Calculated properties

Within r²SCAN, GaSi3C3N (Cm) is found to have an E_form of -0.36 eV/atom. Within r²SCAN, TlRh2O4 (Fd-3m) is found to have a B0 of 153 GPa.